Crystal  Case  Functional  Remark  Result
InGaZnO₄ (amorphous, quench rate = 270 K/ps)  Ga atom (bonded to 4 O; 3.82 Å from the defect) at an O vacancy (charge +2; the missing O was bonded to 2 In and 1 Ga; nearest metals In at 2.6 Å, In at 2.6 Å, Zn at 2.8 Å, In at 2.9 Å and Ga at 3.1 Å)  r²SCAN  such values missed their lab check; a learned potential made the glass  C_Q (e²qQ/h) of ⁷¹Ga 18.3 MHz; electric field gradient asymmetry parameter 0.39
amorphous In-Ga-Zn oxide (In:Ga:Zn = 2:2:1)  Ga atom (bonded to 5 O at 1.88 to 2.31 Å), defect-free, quenched sample 6  r²SCAN with semicore states  such values missed their lab check; a learned potential made the glass  C_Q (e²qQ/h) of ⁷¹Ga -11.2 MHz
amorphous In-Ga-Zn oxide (In:Ga:Zn = 1:1:4)  Ga atom (bonded to 4 O; 3.23 Å from the defect) at interstitial H (charge +1; as a hydroxyl; nearest metals Zn at 2.5 Å, Zn at 2.5 Å, Zn at 2.6 Å, Zn at 2.7 Å and Ga at 3.2 Å)  LAK on r²SCAN geometries  such values missed their lab check; a learned potential made the glass  C_Q (e²qQ/h) of ⁷¹Ga 5.7 MHz
amorphous InGaO_x (In/Ga = 1/2)  Ga atom (bonded to 5 O; 2.04 Å from the defect) at an O vacancy (charge 0; the missing O was bonded to 1 In and 2 Ga; nearest metals Ga at 1.4 Å, Ga at 2.0 Å, In at 2.1 Å, Ga at 3.4 Å and Ga at 3.4 Å)  HSE06 on r²SCAN geometries  such values missed their lab check; a learned potential made the glass  C_Q (e²qQ/h) of ⁷¹Ga 25.8 MHz